Calculated properties

amorphous In-Zn oxide (In:Zn = 2:1), O atom (bonded to 3 In and 1 Zn; 3.12 Å from the defect) at an O vacancy holding one H (charge +1; as H on metal; the missing O was bonded to 3 In and 1 Zn; nearest metals In at 2.1 Å, In at 2.2 Å, In at 2.5 Å, Zn at 2.7 Å and In at 3.6 Å) by r2SCAN meta-GGA (remark: such values missed their lab check; a learned potential made the glass; includes a lasting rearrangement of the glass) → quadrupole coupling C_Q of ¹⁷O -1.39 MHz, field-gradient asymmetry η 0.84
reaction Rh(EtCp)(chd)* → Rh(cyclo[CH2CHCHCHCHCH])(EtCp)* + H* on Rh(100), chd: 1,3-cyclohexadiene by harmonic transition-state theory on optB88-vdW//rev-vdW-DF2 (remark: the same calculation in rev-vdW-DF2 missed its lab check on barriers; a lower path, on which other bonds change too, may exist) → log10 of the forward rate constant in s⁻¹ (200 °C) 2.2, log10 of the forward rate constant in s⁻¹ (300 °C) 4.0, log10 of the forward rate constant in s⁻¹ (400 °C) 5.3, log10 of the reaction probability per collision from the gas (300 °C) 0.0
In-Ga-Zn oxide (amorphous, 1:4:1 metal atomic ratio), Ga atom (bonded to 5 O; 2.88 Å from the defect) at interstitial H (charge -1; as a hydroxyl; nearest metals Ga at 2.5 Å, Ga at 2.5 Å, Ga at 2.7 Å, Ga at 2.9 Å and Zn at 2.9 Å) by LAK on r2SCAN geometries (remark: such values missed their lab check; a learned potential made the glass; metals trap two of the electrons, and in HSE06 such forms are almost never as stable as charge +1; includes a lasting rearrangement of the glass) → quadrupole coupling C_Q of ⁷¹Ga 15.0 MHz
amorphous oxide of In and Zn in the atomic ratio 1:5, Zn atom (bonded to 5 O; 3.79 Å from the defect) at interstitial H (charge -1; as H on metal; nearest metals In at 1.8 Å, Zn at 1.8 Å, Zn at 2.8 Å, Zn at 2.9 Å and Zn at 3.0 Å) by r2SCAN meta-GGA (remark: not checked against measurements; a learned potential made the glass; usually not the lowest form at this charge; without the cell's charged background, about 0.2 eV higher per unit of positive charge; with the core hole its sign may differ) → initial-state Zn 1s binding-energy shift (relative to its element's mean in the defect-free film) 0.04 eV, initial-state Zn 1s binding-energy shift (relative to the same atom without the defect) 0.02 eV
α-quartz SiO2(10-10) with 7.6 vicinal OH/nm², Cl atom (bonded to Al) of intact adsorbed AlCl3, 0.76 nm⁻² coverage by r2SCAN on r2SCAN+rVV10 geometries → Bader charge of Cl (ground state) -0.80 e, Bader charge of Cl (with the core hole, counting its charge) 0.04 e, adsorbate's gain of Bader electrons with the core hole (which overstates the charge transfer) 0.08
amorphous oxide of In and Ga in the atomic ratio 1:5, O atom (bonded to 1 In and 2 Ga; 3.74 Å from the defect) at interstitial H (charge +1; as a hydroxyl; nearest metals Ga at 2.4 Å, Ga at 2.6 Å, Ga at 2.9 Å, Ga at 2.9 Å and In at 3.1 Å) by r2SCAN meta-GGA (remark: not checked against measurements; a learned potential made the glass; includes a lasting rearrangement of the glass; without the cell's charged background, about 0.2 eV higher per unit of positive charge; with the core hole its sign may differ) → initial-state O 1s binding-energy shift (relative to its element's mean in the defect-free film) -0.08 eV, initial-state O 1s binding-energy shift (relative to the same atom without the defect) -0.03 eV
zirconium trialuminide [No. 139], free-standing (001) slab, 3.66 nm thick,, D0_23, 25 layers, both faces aluminum-terminated, cutting plane 2.14 Å above the next aluminum/zirconium layer by PBEsol on rescaled r2SCAN geometries → density of states at the Fermi level 0.360 states/(eV atom)
m-hafnium dioxide, complex formed by a copper interstitial defect and a scandium-for-hafnium substitution (Cu(i)–Sc(Hf)), charge -2, atom: O with 1 Cu at 2.00 Å, 2 Hf at 2.11 to 2.12 Å, 1 Sc at 2.12 Å and 1 O at 2.55 Å, 2.0 Å from the defect by PBEsol ΔSCF on r2SCAN geometries (remark: such values missed their lab check; less sure, as charge may have moved towards the hole) → core-level O 1s binding-energy shift (relative to the same site in the perfect crystal) -0.72 eV, core-level O 1s binding-energy shift (relative to the mean over O's sites in the perfect crystal) -0.95 eV